{"formula": "Sc3As2S", "sg": "Immm", "case": "biaxial ε_∥ = -1%, (100) plane", "xc": "LDA", "volume [Å³ per atom]": 18.2}